Calculated properties

* indium substituting for silicon near the interface of amorphous SiO2 on amorphous InGaZnO4, 5.5 Å into the amorphous SiO2 from interface 1, at a site bonded to 4 O: DFT-r2SCAN (remark: one site in one model; shallow levels aren't counted) preferred charge state for a Fermi level at the valence band top of amorphous InGaZnO4 0.00 e, charge state of lowest formation energy at the conduction band minimum of amorphous InGaZnO4 -1 e
* tungsten(IV) selenide (WSe2), tungsten recoil atom, 2H polytype, bonded to 6 Se, 150-atom cell at 0 K, at r2SCAN+rVV10's lattice, kicked about 3° off [0001], 48° from pointing at a bonded neighbour, on a line that passes 0.2 Å from the Se atom 4.9 Å ahead, one trajectory after a recoil of 17.2 eV: PBEsol on r2SCAN geometries (remark: not checked against measurements; run without spin, though a magnetic state lies lower) E_stored (relaxed defect configuration) 7.94 eV
* Si2H6* → 2 SiH3* on acac-precovered Ir(211) (1.6 acac/nm²), 1.82 nm² cell, acac: acetylacetonate: optB88-vdW//rev-vdW-DF2 (remark: not checked against measurements; it may split as it lands; a bond is so stretched that an adsorbate may be little more than its pieces; the layer rearranges into a higher form than its reference, and a lower one may exist; an adsorbed state may be short-lived; the layer has a lower arrangement that the search missed) energy change of the surface reaction, each species adsorbed on its own -3.56 eV
* out-diffusion of boron at the (100) face of rhodium, 1.7 B atoms/nm², from its most stable site 2.15 to 4.3 Å deep to that up to 2.15 Å deep: RPBE on rescaled rev-vdW-DF2 geometries (remark: not checked against measurements) overall energy barrier without zero-point correction 1.81 eV
* a Ge dangling bond (backed by three O) with Sb in place of the Ge near the interface of GeO2 on Ge(001), 3.6 Å into the amorphous GeO2 from interface 2: DFT-HSE06 (remark: one site in one model) spin-only total magnetic moment of the supercell, charge state 0 0.00 μ_B, nearest-neighbor distance of the Sb atom, to O, charge state 0 1.930 Å, net atomic charge on the Sb atom from IAO population analysis, charge state 0 1.53 e
* a Si dangling bond (backed by three O) near the interface of SiO2 on Si0.5Ge0.5(001) strained to Si, 3.6 Å into the amorphous SiO2 from interface 2, total charge 0, reaction: Si-H + H2O → Si-OH + H2: r2SCAN+rVV10 (remark: one path at one site in one model; an end point may not be fully relaxed; the products have a lower arrangement; not checked against measurements) relative energy of the final state (zero = neutral passivated site alone + H2O gas) -0.97 eV
* Nb3B4 (Immm, #71), (101) top surface, current in that plane and perpendicular to [010], single crystal with fully diffuse surfaces: r2SCAN + a Boltzmann size-effect model (remark: not checked against measurements; its bulk resistivity comes from a calculation that missed its lab check) electrical resistivity as a 5 nm thin film at 295 K 23.3 μΩ·cm, electrical resistivity as a 10 nm thin film at 295 K 17.3 μΩ·cm, electrical resistivity as a 20 nm thin film at 295 K 14.2 μΩ·cm
* amorphous In-Ga-Zn oxide (In:Ga:Zn = 4:1:1), O atom (bonded to 3 In; 3.10 Å from the defect) at interstitial H (charge +1; as a hydroxyl; nearest metals Ga at 2.6 Å, In at 2.6 Å, In at 2.8 Å, In at 3.0 Å and In at 3.3 Å): LAK on r2SCAN geometries (remark: such values missed their lab check; a learned potential made the glass; the structure isn't a minimum in HSE06; includes a lasting rearrangement of the glass) ¹⁷O C_Q 3.86 MHz
* Ga-for-Ta substitution in amorphous Ta50N32O18, mean over sites: PBEsol on r2SCAN geometries (remark: not checked against measurements; a learned potential made the glass) substitution energy with bulk Ga and bulk Ta as reference states 1.24 eV
* w-Zn0.67Mg0.33O with 4.17% Ce and 4.17% compensating vacancies on the cation sublattice, stress-free, one quasi-random Zn28Mg16Ce2O48 cell, uniform polarization reversal through the layered hexagonal structure: DFT-r2SCAN (remark: not checked against measurements) ferroelectric switching barrier 41.0 meV per formula unit, ΔE(reversed − initial), same dopant site occupancy -7.2 meV per formula unit, P_s along c (ΔP/2) 70.5 μC/cm²
* gallium monoarsenide (GaAs), Te_As–Si_As center, charge 0, Cs symmetry, local vibrational mode: the 3rd highest of 3, mainly a stretch of Ga-Si: DFT-r2SCAN harmonic frequency ω 388 cm^-1, harmonic frequency calculated in the 64-atom host supercell with one k-point 380 cm^-1, harmonic vibrational frequency with silicon-30 substituted for the defect's silicon-28 atom 378 cm^-1
* SiHCl3* → SiCl3* + H* on Si-terminated NbSi2(10-12) with 13.7 Si/nm² preadsorbed, 1.53 nm² cell: RPBE//rev-vdW-DF2 (remark: the layer has a lower arrangement that the search missed; the surface itself rearranges; the reactant is unbound in this method, so this means little) transition-state energy relative to the adsorbed reactant 0.72 eV
* the reaction Cu(Me-amd)* → Cu* + Me-amd* on Al-terminated θ-CuAl2(001) precovered with 2.7 CH3CH(CH2)CH3 per nm², 1.46 nm² cell, Me-amd: N,N'-dimethylacetamidinate: harmonic transition-state theory on r2SCAN+rVV10//rev-vdW-DF2 (remark: the same calculation in rev-vdW-DF2 missed its lab check on clean surfaces' barriers; the saddle has no imaginary mode on a rigid slab; the surface itself rearranges; the search may have missed a lower arrangement of the layer; may be too fast, as any rise to the separated fragments isn't counted) common logarithm of the reaction probability per surface collision from the gas phase at 300 °C, layer blocking not included 0.0
* thermal MoSi2 ALD on Si-terminated hexagonal MoSi2(10-11) using a MoCl4/SiH2I2 pulse sequence, doses: 10 Pa for 2 s then 100 Pa for 10 s, with 5 s purges: a mean-field microkinetic model on optB88-vdW//rev-vdW-DF2 (worse than guessing on published processes) (remark: this model missed its lab check; some by-products' volatility is assumed; saturation is unsure, as dense layers rebuild the surface; no growth of MoSi2; that may be false, as this functional puts deposition too far uphill) net Mo atom uptake per ALD cycle at 100 °C 0.00 atoms/nm², net Si atom uptake per ALD cycle at 100 °C -0.015 atoms/nm²
* amorphous oxide of Ga and Zn in the atomic ratio 1:2, Zn atom (bonded to 4 O at 1.94 to 2.05 Å), defect-free, quenched sample 7: r2SCAN with semicore states (remark: such values missed their lab check; a learned potential made the glass) ⁶⁷Zn quadrupole coupling constant (C_Q) -18.6 MHz
* β-Si3N4(0001) with 6.0 OH and 6.0 NH per nm², surface O atom (bonded to Si, and to Hf of the adsorbate; accepting an H bond from N; 0.1 Å above the adsorbate-free surface's top heavy atom) beside reacted Hf(NEtMe)4 (turned into C12H33HfN4 (with H from the slab, on O)), coverage 0.67 per nm²: PBEsol ΔSCF on r2SCAN+rVV10 geometries (remark: its lab check passed, but had no case like this; the surface is metastable, as it has a lower form; other products may be lower) O 1s core-level binding energy (CLBE, from the surface's pre-adsorption vacuum level, aligned to one measured peak) 536.14 eV
* aluminium nitride (AlN), Pd_Al, charge -1, spin 1, about Cs symmetry, nucleus: N with 3 Al at 1.81 to 1.85 Å and 1 Pd at 2.14 Å, 2.14 Å from the atom with the most spin, mean of 2 alike: DD-PBE0 on HSE06 geometries ¹⁴N isotropic hyperfine coupling constant 3.73 MHz, nitrogen-14 anisotropic hyperfine parameter (A∥ − a)/2 2.29 MHz, ¹⁴N nuclear quadrupole coupling constant 1.06 MHz, atomic spin population (Voronoi partitioning) 0.117 electrons
* wurtzite ZnO (P63mc), Ag on Zn's site next to N on O's site, charge -1, spin 1/2, about C3v symmetry: r2SCAN on HSE06 geometries sum of Ag atomic spin populations 0.24 electrons, sum of N atomic spin populations 0.54 electrons, sum of O atomic spin populations 0.17 electrons, sum of Zn atomic spin populations 0.06 electrons
* Nb2O5 with an amorphous structure, reaction Nb-O + H2S → Nb-SH + H-O of one molecule with one Nb-O bond, at one 3.39 Å bond picked for a low transition state, with the attacked Nb bonded to 5 O, and the leaving O to 2 Nb at angles of 113° and 134° to the bond: r2SCAN+rVV10 (remark: not checked against measurements; a learned potential made the glass; other bonds change too; the search is unsure in glasses with a metal; counted from a lower form of the glass) E(pre-reaction complex) − E(empty glass) − E(free molecule) -0.32 eV
* gas-phase ion-pair formation e⁻ + BMe2Ph → BMePh⁺ + CH3⁻ + e⁻: r2SCAN-D4//ωB97X-D3(BJ) (remark: not checked against measurements) thermochemical threshold at 0 K 10.00 eV
* m-zirconium(IV) oxide, Fe_Zr, charge -1, 5 unpaired electrons, no free-carrier scattering, 1e20 defects/cm³, 300 K, relaxation-time approximation: HSE06 (partly with r2SCAN force constants) + T-matrix and Boltzmann transport (remark: the same calculation in r2SCAN missed its lab check on dopants that give free carriers; the defect's scattering is probably a little low; leaves out scattering by the defect's spin or reorientation; the host's anharmonic force constants fit less well than usual) cut-off frequency below which phonon modes account for 50% of the lattice heat conduction 2.9 THz, phonon MFP at 50% thermal conductivity accumulation 19 nm
* Si(100)-2×1 with the dangling bond of every dimer atom saturated by one H, etch step (*Si)SiBr3 + Br2(g) → *SiBr + SiBr4(g) (Br2 breaking the last Si-Si back bond; once the site has reacted with 2 HBr), 1.18 nm² cell: HSE06-D3(BJ)//r2SCAN+rVV10 (remark: not checked against measurements; may include the relief of strain in an etched pit) energy of reaction for infinitely separated reactants and products -2.17 eV
* wolfram (W), niobium–vacancy pair moving on the tungsten sublattice, path: the lowest for long-range travel: RPBE activation energy for migration 1.64 eV
* tetragonal lead(II) titanate (P4mm, #99), Re_Ti: r2SCAN with HSE06 band edges (remark: such peaks were too low in GaN) free-to-bound emission peak (radiative hole capture, initial q = +1) 0.77 eV
* amorphous InGaZnO4 with 6.9 OH/nm², band of the bend of OH bonded to Ga and In (the higher in wavenumber of 2 such; one mode per cell) at the reacting site after the step O-H* + HfCl4 → O-HfCl3* + HCl, 1.2 nm² cell: DFT-PBEsol (remark: not checked against measurements; one small patch, and a learned potential made the glass; the product may have lower forms) IR band intensity per simulation cell (electric field along the surface normal) 5.0 km/mol
* Al(CH3O)(N(CH3)2) adsorbed on Al-terminated D0₂₃-ZrAl3(110): RPBE//rev-vdW-DF2 (remark: the same calculation in rev-vdW-DF2 missed its lab check) energy of formation from Al(s), CH4(g), NH3(g), H2O(g) and H2(g) 1.70 eV
* CHCHCHCHCCH adsorbed on HfN(100) exposing both Hf and N atoms: rev-vdW-DF2 smallest bond length between C of the adsorbate and Hf of the surface 2.34 Å, maximum C–C bond distance in the adsorbate 1.50 Å
* gallium mononitride (GaN), Zn_Ga–Mn_Ga center, charge +1, spin 1, about Cs symmetry, nucleus: N with 1 Mn at 1.75 Å, 2 Ga at 2.02 Å and 1 Zn at 2.18 Å, 1.75 Å from the atom with the most spin: r2SCAN on HSE06 geometries ¹⁴N nuclear quadrupole coupling constant 0.95 MHz, atomic spin population (Voronoi partitioning) -0.006 electrons
* protonolysis reaction Ta(CH3)Cl4(g) + HCl(g) → TaCl5(g) + CH4(g): PW6B95-D3(BJ)//ωB97X-D3(BJ) (remark: the same calculation in ωB97M-V missed its lab check on transition metals' reaction enthalpies) ΔH of reaction at 298 K -136.6 kJ/mol
* amorphous In-Ga oxide (In:Ga = 1:1), Ga atom (bonded to 5 O; 3.94 Å from the defect) at an O vacancy with one H 3.2 Å away (charge -1; as H on metal; the missing O was bonded to 1 In and 2 Ga; the metals nearest to the vacant site are In at 1.7 Å, Ga at 1.7 Å, Ga at 2.2 Å, Ga at 2.6 Å and Ga at 3.5 Å): HSE06 on r2SCAN geometries (remark: such values missed their lab check; a learned potential made the glass; metals trap two of the electrons, and in HSE06 such forms are almost never as stable as charge +1; includes a lasting rearrangement of the glass) quadrupole interaction constant C_Q of the ⁷¹Ga nucleus 6.1 MHz
* platinum dialuminide (PtAl2) (Fm-3m, #225), Pt randomly substituted for Al, 5.8 per 100 lattice sites, or 9% of the Al sites, atoms at rest, averaged over directions: LDA + Kubo-Greenwood on PBEsol geometries (remark: spin-orbit coupling, which is left out, would probably raise it) residual resistivity ρ_0 30.2 μΩ·cm, ratio of residual resistivity ρ_0 to defect content 5.2 μΩ cm per % of sites
* α-cristobalite SiO2(101) with 4.9 Q³ silanols/nm², C atom (in a molecule with no bond to the surface; bonded to 2 H, N and C; one of 2 alike) of intact adsorbed tetramethylethylenediamine, coverage 0.61 per nm²: r2SCAN ΔSCF on r2SCAN+rVV10 geometries (remark: its lab check passed, but had no case like this) C 1s core-level binding energy (CLBE, from the surface's pre-adsorption vacuum level, aligned to one measured peak) 292.00 eV